DFT results

crystal, case, method, remark, result
gas-phase ligand exchange Cu(P(CH3)3)(acac) + Al(CH3)3 → Cu(P(CH3)3)(CH3) + Al(acac)(CH3)2, acac: acetylacetonate, ωB97M-V//ωB97X-D3(BJ), -, Eckart-barrier tunneling enhancement factor at the highest saddle point at 100 °C 1; Eckart-barrier tunneling enhancement factor at the highest saddle point at 200 °C 1; Eckart-barrier tunneling enhancement factor at the highest saddle point at 300 °C 1; Eckart-barrier tunneling enhancement factor at the highest saddle point at 400 °C 1
reaction RhF6(g) + SiH3N(CH3)2(g) → Rh(N(CH3)2)F5(g) + SiH3F(g) (ligand exchange), -, ωB97M-V//ωB97X-D3(BJ), -, "Eckart tunnelling factor for the highest TS, 100 °C, quartet pathway 1; Eckart tunnelling factor for the highest TS, 200 °C, quartet pathway 1; Eckart tunnelling factor for the highest TS, 300 °C, quartet pathway 1; Eckart tunnelling factor for the highest TS, 400 °C, quartet pathway 1"
the gas-phase protolysis AlH(CH3CH(CH3)O)(CH3) + H2 → AlH2(CH3CH(CH3)O) + CH4, -, ωB97M-V//ωB97X-D3(BJ), -, Eckart-barrier tunneling enhancement factor at the highest saddle point at 100 °C 5.9; Eckart-barrier tunneling enhancement factor at the highest saddle point at 200 °C 2.6; Eckart-barrier tunneling enhancement factor at the highest saddle point at 300 °C 1.9; Eckart-barrier tunneling enhancement factor at the highest saddle point at 400 °C 1.6
vapor-phase conversion of WOF4 and SiH(CH3)3 into WH(O)F3 and SiF(CH3)3 by exchange of ligands, -, ωB97M-V//ωB97X-D3(BJ), -, Eckart-barrier tunneling enhancement factor at the highest saddle point at 100 °C 1; Eckart-barrier tunneling enhancement factor at the highest saddle point at 200 °C 1; Eckart-barrier tunneling enhancement factor at the highest saddle point at 300 °C 1; Eckart-barrier tunneling enhancement factor at the highest saddle point at 400 °C 1
vapor-phase conversion of HfH3(CH3O) and SiH4 into HfH4 and SiH3OCH3 by exchange of ligands, -, ωB97M-V//ωB97X-D3(BJ), -, Eckart-barrier tunneling enhancement factor at the highest saddle point at 100 °C 1; Eckart-barrier tunneling enhancement factor at the highest saddle point at 200 °C 1; Eckart-barrier tunneling enhancement factor at the highest saddle point at 300 °C 1; Eckart-barrier tunneling enhancement factor at the highest saddle point at 400 °C 1
gas-phase abstraction pathway from Al(C2H5)3 + CF3 to Al(C2H4)(C2H5)2 + CHF3, -, ωB97M-V//ωB97X-D3(BJ), -, Eckart-barrier tunneling enhancement factor at the highest saddle point at 100 °C 1.9; Eckart-barrier tunneling enhancement factor at the highest saddle point at 200 °C 1.5; Eckart-barrier tunneling enhancement factor at the highest saddle point at 300 °C 1.3; Eckart-barrier tunneling enhancement factor at the highest saddle point at 400 °C 1.2
gas-phase oxidative addition Ru(acac)2(CO) + N2H4 → Ru(acac)2(NH2)2(CO), acac: acetylacetonate, ωB97M-V//ωB97X-D3(BJ), spin-contaminated, Eckart-barrier tunneling enhancement factor at the highest saddle point at 100 °C 1.3; Eckart-barrier tunneling enhancement factor at the highest saddle point at 200 °C 1.2; Eckart-barrier tunneling enhancement factor at the highest saddle point at 300 °C 1.1; Eckart-barrier tunneling enhancement factor at the highest saddle point at 400 °C 1.1
the gas-phase ligand exchange SiH(CH3)2(N(CH3)2) + Al(CH3)3 → Si(CH3)3(N(CH3)2) + AlH(CH3)2, -, ωB97M-V//ωB97X-D3(BJ), -, Eckart-barrier tunneling enhancement factor at the highest saddle point at 100 °C 1; Eckart-barrier tunneling enhancement factor at the highest saddle point at 200 °C 1; Eckart-barrier tunneling enhancement factor at the highest saddle point at 300 °C 1; Eckart-barrier tunneling enhancement factor at the highest saddle point at 400 °C 1
gas-phase abstraction pathway from HfI4 + SiCl3 to HfI3 + SiCl3I, -, ωB97M-V//ωB97X-D3(BJ), -, Eckart-barrier tunneling enhancement factor at the highest saddle point at 100 °C 1; Eckart-barrier tunneling enhancement factor at the highest saddle point at 200 °C 1; Eckart-barrier tunneling enhancement factor at the highest saddle point at 300 °C 1; Eckart-barrier tunneling enhancement factor at the highest saddle point at 400 °C 1
the gas-phase oxidative addition Ru(tmm)(CO)2 + H2S → RuH(tmm)(SH)(CO)2, tmm: trimethylenemethane, ωB97M-V//ωB97X-D3(BJ), -, "κ(Eckart, 100 °C) at the highest triplet-path TS 1.3; κ(Eckart, 200 °C) at the highest triplet-path TS 1.2; κ(Eckart, 300 °C) at the highest triplet-path TS 1.1; κ(Eckart, 400 °C) at the highest triplet-path TS 1.1"
gas-phase protolysis Ti(NH2)CpCl2 + NH3 → Ti(NH2)2CpCl + HCl, -, ωB97M-V//ωB97X-D3(BJ), -, Eckart-barrier tunneling enhancement factor at the highest saddle point at 100 °C 1; Eckart-barrier tunneling enhancement factor at the highest saddle point at 200 °C 1; Eckart-barrier tunneling enhancement factor at the highest saddle point at 300 °C 1; Eckart-barrier tunneling enhancement factor at the highest saddle point at 400 °C 1
gas-phase silylation reaction Ti(CH3)Cl3 + Si2Cl6 → Ti(SiCl3)(CH3)Cl2 + SiCl4, -, ωB97M-V//ωB97X-D3(BJ), -, Eckart-barrier tunneling enhancement factor at the highest saddle point at 100 °C 1; Eckart-barrier tunneling enhancement factor at the highest saddle point at 200 °C 1; Eckart-barrier tunneling enhancement factor at the highest saddle point at 300 °C 1; Eckart-barrier tunneling enhancement factor at the highest saddle point at 400 °C 1